| formula | system | method | remark | E_coads (both molecules before reaction, negative when bound) [eV] | energy of the separated products relative to the separated reactants [eV] | adsorbed product complex energy with respect to the isolated reactants [eV] | combined desorption energy of the two volatile products [eV] |
|---|---|---|---|---|---|---|---|
| α-cristobalite SiO2(101) slab terminated by 4.9 single Si–OH groups per nm² of surface | etch step (*O)SiF3 + H2O(g) + H2O(g) → *OH + H2O(g) + SiF3(OH)(g) (H2O breaking the last Si-O back bond, with a second H2O as the proton's relay; once the site has reacted with 2 HF), cell area 1.63 nm² | RPBE//r2SCAN+rVV10 | not checked against measurements | -0.40 | -0.14 | -0.43 | 0.29 |